InGaZnO4 [P2/m], (V_{In} + W_{In}) complex, Ga and Zn ordered in rows, charge +2, spin 1, on the In site with 6 O at a mean 2.19 Å and the In site with 6 O at a mean 2.19 Å, about C2 symmetry, nucleus: Zn with 5 O at 1.95 to 2.18 Å, 2.04 Å from the atom with the most spin, mean of 2 alike by PBEsol on HSE06 geometries (remark: the isotropic part lacks core polarization) → isotropic part of the zinc-67 hyperfine coupling -13.4 MHz, b(⁶⁷Zn) (hyperfine convention A∥ = a + 2b) 3.52 MHz
zincite (ZnO), N_{O}, charge +2, spin 1/2, about Cs symmetry, nucleus: Zn with 4 O at 1.97 to 1.99 Å, 5.01 Å from the atom with the most spin, mean of 2 alike by DD-PBE0 on HSE06 geometries (remark: this charge is never the stable one; the isotropic part lacks core polarization) → isotropic part of the zinc-67 hyperfine coupling 1.04 MHz, b(⁶⁷Zn) (hyperfine convention A∥ = a + 2b) 0.17 MHz